Computed values

beta-iron(III) molybdate; DFT (r2SCAN); mass density: 3.51 g/cc; energy relative to competing phases: -4 meV per atom; cohesion energy: 5.51 eV per atom
TlGa28Al3O48 (P1); r2SCANh; mass density: 5.98 g/cc; energy relative to competing phases: 13 meV per atom
Sc4GaS2 (Cmcm, orthorhombic); DFT (r2SCAN); mass density: 3.80 g/cc; energy relative to competing phases: 3 meV per atom; cohesion energy: 5.00 eV per atom; electronic DOS g(EF): 0.63 per eV per atom
La3Ni3Sb4 (I-43d); DFT (r2SCAN); mass density: 7.69 g/cc; energy relative to competing phases: 77 meV per atom; cohesion energy: 4.50 eV per atom; electronic DOS g(EF): 0.95 per eV per atom
Li2BaTe2 (P-3m1, trigonal); DFT (r2SCAN); mass density: 4.27 g/cc; energy relative to competing phases: 18 meV per atom; cohesion energy: 3.49 eV per atom
ZnIn2SnAs4 (I-42m); DFT (r2SCAN); mass density: 5.51 g/cc; energy relative to competing phases: 7 meV per atom; cohesion energy: 2.95 eV per atom
WPd7 (I4/mmm, tetragonal); DFT (r2SCAN); mass density: 12.94 g/cc; energy relative to competing phases: 48 meV per atom; cohesion energy: 4.64 eV per atom; electronic DOS g(EF): 0.74 per eV per atom
A15 V3Sb; DFT (r2SCAN); mass density: 7.73 g/cc; energy relative to competing phases: -70 meV per atom; cohesion energy: 4.42 eV per atom; electronic DOS g(EF): 0.42 per eV per atom
MgPd6Cu2 (P42/mnm); DFT (r2SCAN); mass density: 10.21 g/cc; energy relative to competing phases: 25 meV per atom; cohesion energy: 4.04 eV per atom; electronic DOS g(EF): 0.65 per eV per atom
Ca2Cu2Ga (Immm); DFT (r2SCAN); mass density: 4.50 g/cc; energy relative to competing phases: -7 meV per atom; cohesion energy: 3.26 eV per atom; electronic DOS g(EF): 0.42 per eV per atom
rhombohedral Ba2BiTaO6; r2SCAN+rVV10; mass density: 8.09 g/cc; energy relative to competing phases: 6 meV per atom; cohesion energy: 6.08 eV per atom
orthorhombic silicon(IV) sulfide; DFT (r2SCAN); mass density: 1.92 g/cc; cohesion energy: 4.28 eV per atom; vs measured: density = 2020 kg/m³ (298 K), cohesive energy = 4.21 eV per atom (heats of formation)
spinel magnesium orthogermanate; DFT (r2SCAN); mass density: 4.39 g/cc; energy relative to competing phases: -20 meV per atom; cohesion energy: 5.22 eV per atom; vs measured: density = 4.389 g/cm³ (spinel, single crystal, 298 K)
Ti5VC3 (C2/m, monoclinic); DFT (r2SCAN); mass density: 4.71 g/cc; energy relative to competing phases: 69 meV per atom; cohesion energy: 6.34 eV per atom; electronic DOS g(EF): 0.51 per eV per atom
sulvanite-type Cu3NbTe4; r2SCAN+rVV10; mass density: 6.38 g/cc; energy relative to competing phases: -80 meV per atom; cohesion energy: 3.95 eV per atom
Na4ZrS4 (P42/nmc); r2SCAN+rVV10; mass density: 2.40 g/cc; energy relative to competing phases: 98 meV per atom; cohesion energy: 4.01 eV per atom
glaserite-type K3TmV2O8; r2SCAN+rVV10; mass density: 3.91 g/cc; energy relative to competing phases: -34 meV per atom
NdOSe (Cmce, orthorhombic); r2SCAN+D4; mass density: 6.70 g/cc; energy relative to competing phases: 32 meV per atom
Y4PtTe (Pnma, orthorhombic); DFT (r2SCAN); mass density: 6.98 g/cc; energy relative to competing phases: 43 meV per atom; cohesion energy: 5.08 eV per atom; electronic DOS g(EF): 0.80 per eV per atom
Sc5S2 (C2/c, monoclinic); DFT (LDA); mass density: 3.67 g/cc; energy relative to competing phases: 58 meV per atom; electronic DOS g(EF): 0.96 per eV per atom
ZnGa2S4 (zinc gallium sulfide) (P-42m, tetragonal); r2SCAN+rVV10; mass density: 3.87 g/cc; energy relative to competing phases: 7 meV per atom; cohesion energy: 3.75 eV per atom; vs measured: ZnGa2S4 (phase not stated): density = 3.75 g/cm³ (direct experimental density, not x-ray)
Heusler Pd2TiSn; DFT (r2SCAN); mass density: 9.52 g/cc; energy relative to competing phases: 25 meV per atom; cohesion energy: 4.62 eV per atom; electronic DOS g(EF): 0.57 per eV per atom
Mn11Sb8 (Pnma, orthorhombic); DFT (r2SCAN); mass density: 6.93 g/cc; energy relative to competing phases: 178 meV per atom; cohesion energy: 2.97 eV per atom; electronic DOS g(EF): 0.47 per eV per atom
CsPI3 (P21/c); r2SCAN+rVV10; mass density: 4.29 g/cc; energy relative to competing phases: 77 meV per atom; cohesion energy: 2.45 eV per atom
ordered InSb0.75As0.25 (I-42m, tetragonal); r2SCAN+rVV10; mass density: 5.67 g/cc; energy relative to competing phases: 8 meV per atom; cohesion energy: 2.99 eV per atom
K3BrCl2 (P-3m1); DFT (r2SCAN); mass density: 2.27 g/cc; energy relative to competing phases: 3 meV per atom; cohesion energy: 3.23 eV per atom
Ba15YbHf16O48 (Cm, monoclinic); r2SCAN0; mass density: 8.47 g/cc; energy relative to competing phases: 10 meV per atom
Sr23CaZr4O32 (Cmmm, orthorhombic); r2SCAN0; mass density: 4.75 g/cc; energy relative to competing phases: 23 meV per atom
Sr3Pd4In4 (I-43m, cubic); DFT (r2SCAN); mass density: 6.80 g/cc; energy relative to competing phases: 56 meV per atom; cohesion energy: 3.51 eV per atom; electronic DOS g(EF): 0.26 per eV per atom
Y3MnB7 (Cmcm); DFT (r2SCAN); mass density: 5.23 g/cc; energy relative to competing phases: -13 meV per atom; cohesion energy: 5.99 eV per atom; electronic DOS g(EF): 0.20 per eV per atom
Sr3Ge2B6O16 (P-1, triclinic); DFT (r2SCAN); mass density: 4.10 g/cc; energy relative to competing phases: -9 meV per atom; cohesion energy: 6.20 eV per atom
TaSi (Immm, orthorhombic); DFT (r2SCAN); mass density: 10.62 g/cc; energy relative to competing phases: 88 meV per atom; cohesion energy: 6.77 eV per atom; electronic DOS g(EF): 0.14 per eV per atom